First-principles data

[r²SCAN] Ca6CBi2(001) [#123]: E_surf = 0.75 J m-2
[r²SCAN] Ag2ZnSiTe4 [I-4], (102) surface: E_surf = 0.34 J m-2
[r²SCAN] Ta2NiBe3 [R-3m], (10-11) surface: E_surf = 2.79 J m-2
[r²SCAN] V2MoH [I-4m2], (103) surface, another cut: E_surf = 2.43 J m-2
[r2SCAN+rVV10] Na4Pd2TeSe2S(201) [#8]: E_surf = 0.46 J m-2
[r²SCAN] Na2ZnSn4Ge(102) [#122] (remark: may be polar): E_surf = 0.60 J m-2
[r2SCAN+rVV10] NaLiMo2O2Br2F8(10-1) [#2]: E_surf = 0.22 J m-2
[r²SCAN] BaFe2As2 [I4/mmm], (103) surface: E_surf = 0.70 J m-2